First-principles data

Q: What does PET-OMat-S (machine-learned potential) give for PdNi2Al (space group No. 123)?
A: The E_form is -0.47 eV per atom.

Q: What does r2SCAN meta-GGA give for Ba3Mg2Cu2As4 (space group No. 164)?
A: The E_form is -1.02 eV per atom.